{"formula": "PtHf2Ge2", "sg": "C2/m", "xc": "r2SCAN meta-GGA", "DOS near EF (about ±0.4 eV) [states/eV per atom]": 0.386}
{"formula": "Ga2In3N5", "sg": "Cm", "case": "S_N (site 2 of 5), 1 in 15", "xc": "PBEsol+D3", "remark": "doubtful: it includes the strain energy of another functional's geometry", "substitution energy E_sub [eV]": 0.2}